* tetragonal Ca$_4$BiPO [#107]: DFT (r2SCAN) rms displacement along one axis at 0 K (Ca) 0.055 Å, rms displacement along one axis at 0 K (Bi) 0.034 Å, rms displacement along one axis at 0 K (P) 0.056 Å, rms displacement along one axis at 0 K (O) 0.058 Å
* orthorhombic NaGe$_3$P$_3$ [#26]: DFT (r2SCAN) static dielectric constant 10.8
* trigonal SrRuIrO$_6$ [#149], temp. 600 K: DFT (r2SCAN) lattice thermal conductivity 2.9 W/(m K), isotopically pure lattice thermal conductivity 2.9 W/(m K), lattice thermal conductivity in 100 nm grains 2.4 W/(m K), lattice thermal diffusivity 1.0 mm²/s, isochoric heat capacity 2.77 MJ/(m³ K), heat capacity weighted anharmonic linewidth percent of frequency 3.8
* CdI2-type rhodium ditelluride: r2SCAN+rVV10 formation energy -0.44 eV per atom
* tetragonal CuMg$_2$GaSe$_4$ [#121]: DFT (r2SCAN) elastic constant (C11) 74.5 GPa, elastic constant (C12) 49.0 GPa, elastic constant (C13) 48.6 GPa, elastic constant (C33) 79.4 GPa, elastic constant (C44) 28.9 GPa, elastic constant (C66) 34.0 GPa
* tetragonal CuCrTeO$_6$ [#102]: DFT (r2SCAN) (remark: In frozen waves, with the same functional and other k-points, the mode nearest to the one at 33 cm⁻¹ lies at 56, so that frequency is doubtful) percent change of axes for 1 percent of volume (a) 0.41, percent change of axes for 1 percent of volume (c) 0.18
* triclinic Sr$_4$ZrN$_4$ [#2], electrons as charge carriers: HSE06 + SOC Seebeck coefficient at 600 K (doping 1e+18 per cm³) -462 μV/K, Seebeck coefficient at 600 K (doping 1e+19 per cm³) -268 μV/K, Seebeck coefficient at 600 K (doping 1e+20 per cm³) -104 μV/K
* monoclinic Ca$_2$GaMoO$_6$ [#14]: r2SCAN+U mean phonon frequency (Ca) 211 cm-1, mean phonon frequency (Ga) 226 cm-1, mean phonon frequency (Mo) 264 cm-1, mean phonon frequency (O) 419 cm-1
* monoclinic NaC$_2$O$_3$N$_2$H$_3$ [#11]: DFT (r2SCAN) isochoric specific heat at 298 K 1.06 J/(g K)
* SrCu3O4 [Cmmm]: DFT (r2SCAN) percent change of axes for 1 percent of volume (a) 0.10, percent change of axes for 1 percent of volume (b) 0.09, percent change of axes for 1 percent of volume (c) 0.81
* monoclinic Na$_2$SnTeO$_6$ [#14], temp. 600 K: DFT (r2SCAN) frequency below which heat is carried (50%) 77 cm-1, frequency below which heat is carried (90%) 287 cm-1
* Tl2ZrS3 [P21/m], at 300 K: r2SCAN+rVV10 frequency below which heat is carried (50%) 31 cm-1, frequency below which heat is carried (90%) 180 cm-1
* Ca3GaAs3 [Pnma], at 300 K: DFT (r2SCAN) frequency below which heat is carried in 100 nm grains (50%) 62 cm-1, frequency below which heat is carried in 100 nm grains (90%) 140 cm-1
* monoclinic Li$_2$In$_2$SiS$_6$ [#9]: DFT (r2SCAN) nearest neighbours (Si–S) 2.11 Å, nearest neighbours (In–S) 2.47 Å, nearest neighbours (Li–S) 2.51 Å
* KPt2S3 [R-3m], at 300 K: DFT (r2SCAN) lattice thermal conductivity within one 100 nm grain (a) 3.2 W/(m K), lattice thermal conductivity within one 100 nm grain (b) 3.2 W/(m K), lattice thermal conductivity within one 100 nm grain (c) 0.49 W/(m K)
* C8H9F8N4NiSb [P4/nmm]: r2SCAN+rVV10 (remark: without LO-TO splitting) highest zone-center phonon 3243 cm⁻¹